Simulation summary

pristine Ru(0001), HfCl4 adsorbed on a full inhibitor layer of benzenethiol (bound by PhSH → C6H5S* + ½ H2; 1.9 per nm²), less one molecule per cell,, in-plane cell area 1.57 nm² / r2SCAN+rVV10 / shortest distance from the molecule's Hf to the surface's Ru 2.53 Å / shortest distance from the molecule's Cl to the surface's Ru 2.48 Å / height of the precursor's Hf above the undisturbed layer's top heavy atom 0.1 Å / net Bader charge of the adsorbed molecule -0.45 e